1. rearranged form of amorphous Al2O3 with F, then modified (O replaced by 2 F: 1.8 per nm²), recoil ejection of AlF from the surface, outward normal recoil of the entire AlF group, E = 13.15 eV (1 Al-O + 3 Al-F bonds to the substrate, Al depth 1.46 Å from the topmost atom), 1.11 nm² lateral cell, 0 K, 1 trajectory, ejected fragment = kicked atoms + ligands carried along − any that split off: r²SCAN molecular dynamics (remark: a learned potential made the glass) magnetic moment within the departing fragment's atomic spheres (at 100.76 fs) 0.18 μB, magnetic moment within the departing fragment's atomic spheres (at 121.87 fs) 0.27 μB